{"formula": "Co₃Ga", "sg": "P6₃/mmc", "xc": "r²SCAN with spin–orbit coupling", "magnetocrystalline anisotropy constant [MJ/m³]": 3.04, "magnetocrystalline anisotropy energy [meV per magnetic atom]": 0.29, "μ₀H_a [T]": 6.1, "hardness parameter κ": 1.56, "theoretical maximum energy product [kJ/m³]": 313}